Calculations on aqueous [TeOF3(OH)]²⁻ (square pyramidal, singlet) with ωB97M-V/SMD//B3LYP-D4 with no outer waters yield an intrinsic atomic orbital charge on Te of 2.08 e, a mean intrinsic atomic orbital charge per F ligand of -0.77 e, an intrinsic atomic orbital charge on the hydroxide ligand of -0.62 e, an intrinsic atomic orbital charge on the oxo ligand of -1.17 e and an intrinsic atomic orbital charge on the most positive H of 0.376 e.